Simulation summary

| crystal | symmetry | case | theory | result |
|---|---|---|---|---|
| PbPdO2 | Imma | Ag substituting for Pd, 1 in 8 | r²SCAN | a 5.489 Å; unit-cell parameter b 9.551 Å; length of lattice vector c 4.711 Å; average distance from the impurity site to the 4 nearest atoms 2.239 Å; volume change per atom 1.390 % |
| BaLaNO | R3m | - | HSE06 | a 3.795 Å; length of lattice vector c 19.03 Å; D_calc 6.426 g/cm^3; average nearest-neighbor distance 2.602 Å; minimum atomic pair distance r_min 2.487 Å |